## YCo3GeB [P6/mmm]
DFT (r2SCAN) results
cell volume per atom: 12.4 Å3/atom

## VCo2Pt [R-3m], double counting: fixed, kelvin: 600
PBEsol+DMFT at 600 K with a fixed double counting results
minimum of the magnetic-ion character at the VBM and at the CBM (DMFT, 0 if gapless or if the gap is set by a wide band): 0.00 %

## SrLaMnSbO6 [Pc]
hybrid DFT (HSE06) results
calculated electronic band gap: 3.21 eV

## SrZnAsF [P4/nmm], (103) face
DFT (r2SCAN) results
γ_surf: 0.71 J/m²

## Sr2O(CN2) [R-3m]
DFT (r2SCAN) results
bulk elastic modulus: 75 GPa

## BaIn2Te2S2 [C2]
r²SCAN+rVV10 results
ΔHf: -1.07 eV per atom

## Tutton salt K2Cu(SO4)2·6H2O
r²SCAN+U+rVV10 results
mass density: 2.34 g cm⁻³
E_compound − E_competing phases: -3 meV/atom
experimental value: density 2.22 g/cm³ (cyanochroite, single crystal)

## Ba2SrZn2P4 [C2/m]
LAK results
calculated electronic band gap: 0.40 eV

## LiBe4Al [F-43m]
DFT (r2SCAN) results
magnetic moment per atom: 0.00 Bohr magnetons per atom

## GaAlN2 [Pmc2_1]
DFT (r2SCAN) results
magnetic moment per atom: 0.00 Bohr magnetons per atom

## LiBeN [P2_1/c], ion: Li, by: vacancy, directions: 1
a learned potential (on structures that it relaxed and DFT didn't) results
diffusion barrier of lithium vacancies along the easiest route, computed with a machine-learning force field (MLFF): 0.41 eV

## 3C-SiC [F-43m]
diffusion Monte Carlo on cohesion (with LDA's fixed nodes) results
DMC cohesive energy: 6.48 eV per atom
experimental value: cohesive energy 6.34 eV per atom (β (cubic))